monoclinic BaGe3Te4 [Pm] was studied in DFT-r2SCAN, where its minimum first-shell coordination distance d_min of Ba equals 3.403 Å and its largest Ba–ligand distance in the first coordination shell equals 3.667 Å.